Simulation summary

With GGA-PBEsol, we obtain for MnNi7 [#225] a formation energy of -0.02 eV/atom.

With r2SCAN+rVV10, we obtain for Cs2TcI4Cl2 [I4/mmm] an atomic volume of 37.9 Å^3/atom.

Calculations on the neutral point defect V_Ag in AgZnGaS3 [#122] with r2SCAN+rVV10 yield a vacancy-induced change in total magnetic moment of 0.00 μ_B.

With r2SCAN+rVV10, we obtain for Co3O2F4 [#14] a bulk modulus of 148 GPa.